DFT results

cubic Y3NaF10 (Fm-3m) by r2SCAN → volume 14 Å³ per atom
monoclinic Rb6H5Cl (C2/m) by r2SCAN+rVV10 → formation energy -0.6 eV per atom